DFT results

Crystal; Symmetry; System; Functional; Remark; Isotropic HFCC for ¹³C [MHz]; Dipolar ¹³C hyperfine coupling constant T (A∥ = a_iso + 2T) [MHz]; N↑ − N↓ in the atom's Voronoi cell [electrons]
cubic diamond (carbon); -; Hᵢ, charge 0, spin 1/2, about D3d symmetry, nucleus: C with 4 C at 1.52 to 1.55 Å, 2.29 Å from the atom with the most spin, mean of 6 alike; PBEsol on HSE06 geometries; -; 18.7; 1.63; 0.016
4H-silicon carbide; P6₃mc; Siᵢ, 4H polytype, charge +3, spin 1/2, about C3v symmetry, nucleus: C with 4 Si at 1.81 to 1.90 Å, 3.64 Å from the atom with the most spin, mean of 3 alike; DD-PBE0 on HSE06 geometries; this charge is never the stable one; 4.21; 0.45; 0.004